Q: What does transition-state theory on ωB97M-V//r2SCAN+rVV10 give for the reaction O-H* + O-SiHCl2* → (O)2SiHCl* + HCl (later ligand exchange; following O-H* + SiHCl3 → O-SiHCl2* + HCl; the grafted Si is bonded to one O of the surface) on amorphous SiO2 with a surface OH concentration of 4.1 per nm² (1.45 nm² cell) (remark: r2SCAN+rVV10 missed its lab check on barriers; one patch of a glass that a learned potential made)?
A: The log10 of the rate coefficient for crossing the barrier, in s⁻¹, at 100 °C is -2.9, the log10 of the rate coefficient for crossing the barrier, in s⁻¹, at 200 °C is 0.1, the log10 of the rate coefficient for crossing the barrier, in s⁻¹, at 300 °C is 2.1 and the log10 of the rate coefficient for crossing the barrier, in s⁻¹, at 400 °C is 3.5.

Task: estimate the r²SCAN result for an O atom (bonded to 2 In and 2 Zn; 2.93 Å from the defect) at an O vacancy holding one H (charge +1; as H on metal; the missing O was bonded to 2 In and 1 Ga; nearest metals In at 2.1 Å, In at 2.2 Å, Ga at 2.9 Å, Zn at 3.8 Å and Zn at 4.1 Å) in amorphous InGaZnO4 of low density (5.53 g/cm³) (remark: not checked against measurements; a learned potential made the glass; without the cell's charged background, about 0.2 eV higher per unit of positive charge; with the core hole its sign may differ).
Answer: initial-state ΔBE(O 1s) vs. the O mean in the defect-free film -0.11 eV and change in the atom's initial-state O 1s binding energy on introducing the defect 0.06 eV